r²SCAN+rVV10 predicts that monoclinic CsCrP2SeS6 in C2 has an electrons per atom (filled shells, Cs 5p) of 6.0, a band centre from the valence band top (filled shells, Cs 5p) of -7.48 eV, an electrons per atom (filled shells, Cr 3d) of 4.7, a band centre from the valence band top (filled shells, Cr 3d) of -1.84 eV, an electrons per atom (filled shells, P 3p) of 2.8 and an electrons per atom (filled shells, Se 4p) of 4.3.
r²SCAN+rVV10 predicts that tetragonal KGaPo2 in I4/mcm has an electrons per atom (filled shells, K 3p) of 6.0, a band centre from the valence band top (filled shells, K 3p) of -14.27 eV, an electrons per atom (filled shells, Ga 4s) of 1.2, a band centre from the valence band top (filled shells, Ga 4s) of -5.98 eV, an electrons per atom (filled shells, Ga 4p) of 1.8 and a band centre from the valence band top (filled shells, Ga 4p) of -4.01 eV.
r²SCAN predicts that hexagonal Hf6Ga2B in P-62m has an electrons per atom (filled shells, B 2p) of 2.7 and a band centre from the Fermi level (filled shells, B 2p) of -2.35 eV.
r²SCAN predicts that cubic TaMoZn4 in F-43m has an electrons per atom (filled shells, Ta 5d) of 4.5, a band centre from the Fermi level (filled shells, Ta 5d) of -1.99 eV, an electrons per atom (filled shells, Mo 4d) of 5.8, a band centre from the Fermi level (filled shells, Mo 4d) of -1.73 eV, an electrons per atom (filled shells, Zn 3d) of 9.9 and a band centre from the Fermi level (filled shells, Zn 3d) of -7.62 eV.
r²SCAN gives hexagonal HfNi2As in P63/mmc an electrons per atom (filled shells, Hf 5d) of 3.1, a band centre from the Fermi level (filled shells, Hf 5d) of -3.03 eV, an electrons per atom (filled shells, Ni 3d) of 8.9, a band centre from the Fermi level (filled shells, Ni 3d) of -2.33 eV, an electrons per atom (filled shells, As 4s) of 1.5 and a band centre from the Fermi level (filled shells, As 4s) of -12.68 eV.
r²SCAN gives orthorhombic La2Pd6Si in Immm an electrons per atom (filled shells, Si 3p) of 3.0 and a band centre from the Fermi level (filled shells, Si 3p) of -3.75 eV.
r²SCAN gives GdRu2Al10 in Cmcm an electrons per atom (filled shells, Gd 5d) of 2.4, a band centre from the Fermi level (filled shells, Gd 5d) of -2.59 eV, an electrons per atom (filled shells, Gd 4f) of 7.0, a band centre from the Fermi level (filled shells, Gd 4f) of -5.25 eV, an electrons per atom (filled shells, Ru 4d) of 7.7 and a band centre from the Fermi level (filled shells, Ru 4d) of -2.71 eV.
r²SCAN gives orthorhombic Sc3Ni2Ge3 in Cmcm an electrons per atom (filled shells, Sc 3d) of 1.9, a band centre from the Fermi level (filled shells, Sc 3d) of -2.18 eV, an electrons per atom (filled shells, Ni 3d) of 8.9, a band centre from the Fermi level (filled shells, Ni 3d) of -2.26 eV, an electrons per atom (filled shells, Ge 4s) of 1.4 and a band centre from the Fermi level (filled shells, Ge 4s) of -9.20 eV.
r²SCAN gives LaMg2Zn in Cmcm an electrons per atom (filled shells, La 5d) of 2.9, a band centre from the Fermi level (filled shells, La 5d) of -1.46 eV, an electrons per atom (filled shells, La 4f) of 0.1, a band centre from the Fermi level (filled shells, La 4f) of -0.92 eV, an electrons per atom (filled shells, Zn 3d) of 10 and a band centre from the Fermi level (filled shells, Zn 3d) of -7.30 eV.
r²SCAN gives orthorhombic Ti2ZnGe3 in Amm2 an electrons per atom (filled shells, Ti 3d) of 3.1, a band centre from the Fermi level (filled shells, Ti 3d) of -1.81 eV, an electrons per atom (filled shells, Zn 3d) of 9.9, a band centre from the Fermi level (filled shells, Zn 3d) of -7.44 eV, an electrons per atom (filled shells, Ge 4s) of 1.5 and a band centre from the Fermi level (filled shells, Ge 4s) of -8.73 eV.
r²SCAN+rVV10 gives monoclinic Y4SbPTe2 in P2/m an electrons per atom (filled shells, Y 4d) of 2.1, an electrons per atom (filled shells, Sb 5s) of 1.5, a band centre from the Fermi level (filled shells, Sb 5s) of -9.95 eV, an electrons per atom (filled shells, Sb 5p) of 3.9, a band centre from the Fermi level (filled shells, Sb 5p) of -2.99 eV and an electrons per atom (filled shells, P 3p) of 4.0.
r²SCAN gives monoclinic GdBiO4 in C2/c an electrons per atom (filled shells, Gd 5d) of 1.1, a band centre from the valence band top (filled shells, Gd 5d) of -2.40 eV, an electrons per atom (filled shells, Gd 4f) of 7.1, a band centre from the valence band top (filled shells, Gd 4f) of -2.02 eV, an electrons per atom (filled shells, Bi 6s) of 1.0 and a band centre from the valence band top (filled shells, Bi 6s) of -8.57 eV.
r²SCAN predicts that monoclinic TiPt3Ga in C2/c has an electrons per atom (filled shells, Ti 3d) of 2.8, a band centre from the Fermi level (filled shells, Ti 3d) of -2.80 eV, an electrons per atom (filled shells, Pt 5d) of 8.9, a band centre from the Fermi level (filled shells, Pt 5d) of -3.84 eV, an electrons per atom (filled shells, Ga 4s) of 1.2 and a band centre from the Fermi level (filled shells, Ga 4s) of -7.76 eV.
r²SCAN gives tetragonal CaTa2Ir2 in I4/mmm an electrons per atom (filled shells, Ta 5d) of 4.0, a band centre from the Fermi level (filled shells, Ta 5d) of -3.05 eV, an electrons per atom (filled shells, Ir 5d) of 7.9 and a band centre from the Fermi level (filled shells, Ir 5d) of -3.86 eV.
r²SCAN predicts that orthorhombic MgCoGe2 in Cmcm has an electrons per atom (filled shells, Co 3d) of 8.1, a band centre from the Fermi level (filled shells, Co 3d) of -1.83 eV, an electrons per atom (filled shells, Ge 4s) of 1.5, a band centre from the Fermi level (filled shells, Ge 4s) of -8.88 eV, an electrons per atom (filled shells, Ge 4p) of 3.1 and a band centre from the Fermi level (filled shells, Ge 4p) of -3.97 eV.
r²SCAN predicts that cubic KBaIrH6 in F-43m has an electrons per atom (filled shells, K 3p) of 6.0, a band centre from the valence band top (filled shells, K 3p) of -12.26 eV, an electrons per atom (filled shells, Ba 5p) of 6.0, a band centre from the valence band top (filled shells, Ba 5p) of -11.43 eV, an electrons per atom (filled shells, Ir 5d) of 8.1 and a band centre from the valence band top (filled shells, Ir 5d) of -1.02 eV.
r²SCAN gives TiPd8In2 in C2/m an electrons per atom (filled shells, In 5p) of 2.0 and a band centre from the Fermi level (filled shells, In 5p) of -3.69 eV.
r²SCAN predicts that Hf5Co6Al in Immm has an electrons per atom (filled shells, Hf 5d) of 3.2, a band centre from the Fermi level (filled shells, Hf 5d) of -2.67 eV, an electrons per atom (filled shells, Co 3d) of 7.8, a band centre from the Fermi level (filled shells, Co 3d) of -2.33 eV, an electrons per atom (filled shells, Al 3p) of 2.6 and a band centre from the Fermi level (filled shells, Al 3p) of -3.27 eV.
r²SCAN predicts that cubic HfPdZnIn in F-43m has an electrons per atom (filled shells, Hf 5d) of 3.3, a band centre from the Fermi level (filled shells, Hf 5d) of -2.87 eV, an electrons per atom (filled shells, Pd 4d) of 9.2, a band centre from the Fermi level (filled shells, Pd 4d) of -4.02 eV, an electrons per atom (filled shells, Zn 3d) of 9.9 and a band centre from the Fermi level (filled shells, Zn 3d) of -8.19 eV.
r²SCAN predicts that Mn5Co6Ru in Cmmm has an electrons per atom (filled shells, Mn 3d) of 5.7, a band centre from the Fermi level (filled shells, Mn 3d) of -2.05 eV, an electrons per atom (filled shells, Co 3d) of 7.8, a band centre from the Fermi level (filled shells, Co 3d) of -1.95 eV, an electrons per atom (filled shells, Ru 4d) of 7.4 and a band centre from the Fermi level (filled shells, Ru 4d) of -3.16 eV.
r²SCAN gives Yb5Ge4 in Pnma an electrons per atom (filled shells, Yb 5d) of 1.8, a band centre from the Fermi level (filled shells, Yb 5d) of -2.85 eV, an electrons per atom (filled shells, Yb 4f) of 13.6, a band centre from the Fermi level (filled shells, Yb 4f) of -0.71 eV, an electrons per atom (filled shells, Ge 4s) of 1.2 and a band centre from the Fermi level (filled shells, Ge 4s) of -8.15 eV.
r²SCAN predicts that trigonal ZrAu3Zn2 in P-3m1 has an electrons per atom (filled shells, Zr 4d) of 3.4, a band centre from the Fermi level (filled shells, Zr 4d) of -2.83 eV, an electrons per atom (filled shells, Au 5d) of 9.7, a band centre from the Fermi level (filled shells, Au 5d) of -5.19 eV, an electrons per atom (filled shells, Zn 3d) of 10 and a band centre from the Fermi level (filled shells, Zn 3d) of -7.75 eV.
r²SCAN predicts that cubic ZrRhPtIn in F-43m has an electrons per atom (filled shells, In 5s) of 1.1, a band centre from the Fermi level (filled shells, In 5s) of -6.88 eV, an electrons per atom (filled shells, In 5p) of 2.3 and a band centre from the Fermi level (filled shells, In 5p) of -3.75 eV.
r²SCAN+rVV10 predicts that orthorhombic C18H3BF12 in Aea2 has an electrons per atom (filled shells, F 2p) of 5.3 and a band centre from the valence band top (filled shells, F 2p) of -6.01 eV.
r²SCAN+rVV10 gives C20H10F8O4 in P-1 an electrons per atom (filled shells, F 2p) of 5.2 and a band centre from the valence band top (filled shells, F 2p) of -6.06 eV.
r²SCAN predicts that orthorhombic NiRh3Ge in Cmcm has an electrons per atom (filled shells, Ni 3d) of 8.7, a band centre from the Fermi level (filled shells, Ni 3d) of -2.16 eV, an electrons per atom (filled shells, Rh 4d) of 8.3, a band centre from the Fermi level (filled shells, Rh 4d) of -2.81 eV, an electrons per atom (filled shells, Ge 4s) of 1.4 and a band centre from the Fermi level (filled shells, Ge 4s) of -9.94 eV.
r²SCAN predicts that monoclinic AgZn2 in C2/m has an electrons per atom (filled shells, Ag 4d) of 9.9, a band centre from the Fermi level (filled shells, Ag 4d) of -5.43 eV, an electrons per atom (filled shells, Zn 3d) of 10 and a band centre from the Fermi level (filled shells, Zn 3d) of -7.83 eV.
r²SCAN+U predicts that ZnFeP2O7 in P-1 has an electrons per atom (filled shells, Zn 3d) of 10, a band centre from the valence band top (filled shells, Zn 3d) of -5.48 eV, an electrons per atom (filled shells, Fe 3d) of 6.2, a band centre from the valence band top (filled shells, Fe 3d) of -3.15 eV, an electrons per atom (filled shells, P 3p) of 1.1 and a band centre from the valence band top (filled shells, P 3p) of -6.97 eV.
r²SCAN predicts that hexagonal BiTi4N2S in P-6m2 has an electrons per atom (filled shells, Bi 6s) of 1.7, a band centre from the Fermi level (filled shells, Bi 6s) of -11.92 eV, an electrons per atom (filled shells, Bi 6p) of 3.3, a band centre from the Fermi level (filled shells, Bi 6p) of -3.84 eV, an electrons per atom (filled shells, Ti 3d) of 2.8 and a band centre from the Fermi level (filled shells, Ti 3d) of -2.74 eV.
r²SCAN gives Y2FeRh4B4 in Fmmm an electrons per atom (filled shells, Y 4d) of 1.9, a band centre from the Fermi level (filled shells, Y 4d) of -3.11 eV, an electrons per atom (filled shells, Fe 3d) of 6.9, a band centre from the Fermi level (filled shells, Fe 3d) of -1.74 eV, an electrons per atom (filled shells, Rh 4d) of 8.2 and a band centre from the Fermi level (filled shells, Rh 4d) of -3.57 eV.
r²SCAN gives orthorhombic MgSn2 in Fddd an electrons per atom (filled shells, Sn 5s) of 1.7, a band centre from the Fermi level (filled shells, Sn 5s) of -6.93 eV, an electrons per atom (filled shells, Sn 5p) of 2.8 and a band centre from the Fermi level (filled shells, Sn 5p) of -3.18 eV.
r²SCAN gives Mg6InGa5 in Immm an electrons per atom (filled shells, In 5s) of 1.4, a band centre from the Fermi level (filled shells, In 5s) of -5.60 eV, an electrons per atom (filled shells, In 5p) of 2.7, a band centre from the Fermi level (filled shells, In 5p) of -3.30 eV, an electrons per atom (filled shells, Ga 4s) of 1.5 and a band centre from the Fermi level (filled shells, Ga 4s) of -5.99 eV.